First-principles data

PBEsol gives Cd2HgZnSe3S (Pmm2) (+2.4% biaxial strain in the (001) plane, other dimensions held) (remark: doubtful: the gap is so narrow that the bands may be crossed or inverted) a calculated lowest direct bandgap of 0.115 eV.

MACE-MPA-0 (machine-learned potential) predicts that Sc<sub>2</sub>Co<sub>4</sub>BCSi<sub>2</sub> (Amm2, No. 38) has a polycrystalline transverse sound velocity of 3.631 km/s and a Debye temperature Θ<sub>D</sub> from the average sound velocity of 532.2 K.

HSE06+D3(BJ) gives NbTiS3Te (P3m1) (remark: without LO-TO splitting) a maximum zone-center phonon frequency (no LO-TO splitting) of 428 cm⁻¹.

PET-MAD-S 1.6 (machine-learned potential) gives Cu3Au-type Pt<sub>3</sub>Ti (remark: without LO-TO splitting) a maximum zone-center phonon frequency (no LO-TO splitting) of 172 cm⁻¹.

r²SCAN+SOC predicts that CdRh<sub>2</sub>In (Fm-3m, No. 225) has a calculated energy band gap of 0.00 eV.

r2SCAN gives ordered Hg<sub>0.25</sub>Cd<sub>0.75</sub>Te (Amm2, No. 38) (remark: without LO-TO splitting) a maximum zone-center phonon frequency (no LO-TO splitting) of 143 cm⁻¹.

EAM (force field) predicts that Zr4PtCu (I422) has a second-order elastic constant C<sub>44</sub> of 42.76 GPa, a Voigt-Reuss-Hill Poisson ratio ν<sub>VRH</sub> of 0.417, an aggregate compressional wave velocity V<sub>P</sub> of 4.091 km/s, a polycrystalline transverse sound velocity of 1.541 km/s and a Debye temperature Θ<sub>D</sub> from the average sound velocity of 193.1 K.

MACE-MPA-0 (machine-learned potential) gives SrPbCu<sub>4</sub>O<sub>4</sub> (I-4m2, No. 119) (remark: doubtful: the cell and its end members may not have kept one structure) an enthalpy of mixing ΔH<sub>mix</sub> from the I41/amd end members SrCu<sub>2</sub>O<sub>2</sub> and PbCu<sub>2</sub>O<sub>2</sub> of -1.386 meV per atom.

HSE06 gives ordered In<sub>0.4</sub>Al<sub>0.6</sub>As (I-4m2, No. 119) (under 4 GPa) a calculated energy band gap of 1.97 eV.

r²SCAN+rVV10 predicts that TiNiCuAl (F-43m, No. 216) (+0.5% (001) biaxial strain) has a V/N of 12.8 Å^3/atom.

r2SCAN gives ordered Hg<sub>0.75</sub>Cd<sub>0.25</sub>Se<sub>0.5</sub>Te<sub>0.5</sub> (R3m, No. 160) (in the Hg<sub>3</sub>ZnSe<sub>2</sub>Te<sub>2</sub> lattice) an avg. NN distance r<sub>NN</sub> of 2.674 Å and an average of the 4 shortest interatomic distances from the Cd site of 2.694 Å.

LAK predicts that Pb<sub>3</sub>GeSi<sub>6</sub> (R3m, No. 160) has a D(E) averaged from about 0.2 eV below to about 0.2 eV above E<sub>F</sub> of 0.088 states/eV per atom.

r2SCAN predicts that YGaH<sub>6</sub> (R-3m, No. 166) ((0001)-plane biaxial strain: +2%, cell clamped out of plane) has a lowest optical-branch frequency at the BZ center (negative for an imaginary mode) of -574.7 cm⁻¹.

mBEEF predicts that Zr<sub>2</sub>NiZn (P4/mmm, No. 123) has a D(E) averaged from about 0.2 eV below to about 0.2 eV above E<sub>F</sub> of 1.058 states/eV per atom and a mean Fermi speed of 2.572 10⁵ m/s.

PBEsol gives AuInTe<sub>4</sub> (C2/m, No. 12) (-1.5% (001) biaxial strain) a lowest optical-branch frequency at the BZ center (negative for an imaginary mode) of -28.40 cm⁻¹.

PET-MAD-S 1.6+D3(BJ) (machine-learned potential) predicts that ordered Mg<sub>0.2</sub>Hg<sub>0.8</sub>S<sub>0.2</sub>Se<sub>0.2</sub>Te<sub>0.6</sub> (Cm, No. 8) has a shear modulus (VRH average) of 13.35 GPa, an aggregate Young's modulus Y (VRH) of 36.40 GPa, a Voigt-Reuss-Hill Poisson ratio ν<sub>VRH</sub> of 0.363, an aggregate compressional wave velocity V<sub>P</sub> of 2.958 km/s, a polycrystalline transverse sound velocity of 1.373 km/s and a Debye temperature Θ<sub>D</sub> from the average sound velocity of 146.6 K.

PET-MAD-S 1.6+D3(BJ) (machine-learned potential) gives FrLiZnTeSe (C222<sub>1</sub>, No. 20) a bulk elastic modulus of 25 GPa.

PET-MAD-S 1.6 (machine-learned potential) predicts that ordered In<sub>0.75</sub>Al<sub>0.25</sub>P<sub>0.25</sub>Sb<sub>0.75</sub> (P3m1, No. 156) has a ΔH<sub>f</sub> of -0.20 eV per atom.

MACE-MPA-0 (machine-learned potential) predicts that ordered ScSe<sub>0.5</sub>Te<sub>0.5</sub> (P6<sub>3</sub>/mmc, No. 194) has a V/N of 23.2 Å^3/atom.

r2SCAN predicts that ordered In<sub>0.75</sub>Ga<sub>0.25</sub>Sb<sub>0.25</sub>P<sub>0.25</sub>As<sub>0.5</sub> (Cm, No. 8) has a V/N of 27.9 Å^3/atom.

HSE06 predicts that Ni<sub>2</sub>Zn<sub>2</sub>Ge (P-3m1, No. 164) (remark: doubtful: the average over energy may be far from the value at the Fermi level itself, and can even change the other way) has a D(E) averaged from about 0.2 eV below to about 0.2 eV above E<sub>F</sub> of 0.341 states/eV per atom.

rMS-RPBEl gives Ti<sub>3</sub>NbMoSi<sub>3</sub> (P4mm, No. 99) (in the Ti<sub>3</sub>NbMoAl<sub>3</sub> lattice) a D(E) averaged from about 0.2 eV below to about 0.2 eV above E<sub>F</sub> of 0.455 states/eV per atom, an electron spin polarization in an energy window around E<sub>F</sub> of -0.22 % and a maximum local spin moment of 0.640 μB.

SevenNet-l3i5 (machine-learned potential) predicts that YNi6P4 (P-6m2) has a shear modulus (VRH average) of 51.60 GPa, an aggregate Young's modulus Y (VRH) of 141.9 GPa, a second-order elastic constant C<sub>11</sub> of 272.0 GPa, a second-order elastic constant C<sub>12</sub> of 164.0 GPa, a second-order elastic constant C<sub>13</sub> of 144.1 GPa and a second-order elastic constant C<sub>33</sub> of 261.1 GPa.

PBEsol predicts that CdSn<sub>2</sub>Se<sub>2</sub>Te (P3m1, No. 156) (-3% (0001) biaxial strain) has a D(E) averaged from about 0.2 eV below to about 0.2 eV above E<sub>F</sub> of 0.098 states/eV per atom, a strain energy of 10.63 meV per atom and an average in-plane stress (tensile positive) of -2.154 GPa.